Q: What does r2SCAN give for PuRh3B2 (plutonium rhodium boride) (P6/mmm)?
A: The formation energy per atom is -0.7 eV atom⁻¹.

Q: What does r2SCAN+rVV10 give for BaMg2P2 (P-3m1)?
A: The formation energy per atom is -1.1 eV atom⁻¹.

Task: estimate the r2SCAN+rVV10 result for a configurationally random alloy of W(S1−xOx)2 (x = 0.2565) (R3m).
Answer: formation energy per atom -1.2 eV atom⁻¹

Q: What does r2SCAN give for a configurationally random alloy of In6W0.75Te0.25O12 (R-3)?
A: The formation energy per atom is -1.9 eV atom⁻¹.

Task: estimate the r2SCAN result for Ti5VC6 (titanium vanadium carbide) (C2/m).
Answer: formation energy per atom -0.9 eV atom⁻¹

Task: estimate the r2SCAN result for Sc5Hf3N8 (R-3m).
Answer: formation energy per atom -2.2 eV atom⁻¹

Task: estimate the r2SCAN+rVV10 result for a configurationally random alloy of TixZr1−xS3 (x = 0.1) (P2_1/m).
Answer: formation energy per atom -1.4 eV atom⁻¹

Task: estimate the r2SCAN+rVV10 result for Bi3TeS2 (P-3m1).
Answer: formation energy per atom -0.3 eV atom⁻¹